First-principles data

Crystal  Symmetry  Case  Theory  Remark  Ionization potential [eV]
BN  No. 187  two-dimensional crystal, 4 layers  HSE06@PBE  doubtful  6.67